aluminum antimonide (AlSb) (space group #194), +2% biaxial strain in the (0001) plane
functional: MACE-MPA-0 (machine-learned potential)
energy difference ΔE with respect to the unstrained lattice: 2.747 meV per atom
mean in-plane stress σ_∥ (positive = tensile): 0.905 GPa